chalcopyrite-ordered In0.5Ga0.5As, C substituting for As, in the growth regime where the defect forms most readily / r²SCAN+rVV10 with HSE06 band edges / defect formation energy at mid-gap 2.14 eV
Ba2TeSe2 (space group I4/mmm), Sb substituting for Se / r²SCAN+rVV10 with HSE06 band edges (remark: further charges may be stable) / no. of unpaired electrons for defect charge +3 0.00 / no. of unpaired electrons for defect charge +1 2 / no. of unpaired electrons for defect charge 0 1 / no. of unpaired electrons for defect charge -1 0.00
β-silicon nitride, P-P pair (P_{Si}–P_{Si}) / HSE06 (remark: P_Si–P_Si(-6) may not be converged; some electrons of P_Si–P_Si(-6) may be the host's own; some electrons of P_Si(-3) may be the host's own) / complex binding energy (positive = bound) for n-type limit, EF = Ec -1.69 eV
ordered Hg0.5Zn0.5S (space group P-4m2), Ni substituting for Zn / r²SCAN with HSE06 band edges (remark: further charges may be stable) / (0/+) charge transition level above the VBM 0.33 eV / (0/+) charge transition level below the CBM 1.21 eV
diamond cubic silicon (space group Fd-3m), interstitial Co / HSE06 (remark: another spin is within 0.1 eV) / total magnetic moment in charge state 0 1 Bohr magnetons
Cu2Cd0.125Zn0.875GeS4 (space group Pmn2_1), chemically disordered alloy / r2SCAN / formation energy per atom -0.6 eV per atom
alpha-Ga4GeO8 (space group C2/m), Cr on Ga's site, site 4i at 0.24 0 0.64, in the growth that favours it most / r²SCAN with HSE06 band edges (remark: further charges may be stable) / energy of formation for net charge +1 with the electron chemical potential at the VBM -1.67 eV / energy of formation for net charge 0 with the electron chemical potential at the VBM -0.03 eV
Rb2Zn3S4 (space group Ibam), (010) surface, top layer Zn, then 2 S, from the bulk band edges / r2SCAN / E_vac − E_CBM 2.1 eV
HfTi2Ni4Sb4 (space group I-42m), (101) surface, top layer Sb, then Ni, from the bulk band edges / r2SCAN / ionization potential (IP) 5.0 eV
BiFe(SeO3)3 (space group P2_12_12_1), (001) surface, top layer Se, then O, from the bulk band edges / r²SCAN+U / ionization potential (IP) 6.8 eV
Sr2ScGaO5 (space group Ima2), Sr on the Sc site, in the growth regime where the defect forms most readily / r²SCAN with HSE06 band edges (remark: further charges may be stable) / defect formation energy at mid-gap 1.59 eV
rock-salt strontium sulfide (space group Fm-3m), Ba substituting for Sr, in the growth regime where the defect forms most readily / r²SCAN+rVV10 with HSE06 band edges / defect formation energy at mid-gap 0.32 eV
t-zirconia, Tb substituting for Zr, in the growth regime where the defect forms most readily / r²SCAN with HSE06 band edges / energy of formation for net charge +1 with the electron chemical potential at the VBM 0.56 eV / energy of formation for net charge -1 with the electron chemical potential at the VBM 2.78 eV
Li4TeO5 (space group P-1), (1-13) surface, ending in Li4TeO5 over Li4TeO5, from the bulk band edges / HSE06 / ionization potential (IP) 7.5 eV
Ba5Si8O21 (space group C2/c), (100) surface, top layer O, then Ba / r2SCAN / specific surface energy 0.8 J/m^2
Ru7IrO16 (space group Immm), isolated Bi solute atom / r2SCAN (remark: it replaces Ir; with a chemical potential of -0.73 eV for the replaced atom) / E_sol relative to the pure solute element -0.27 eV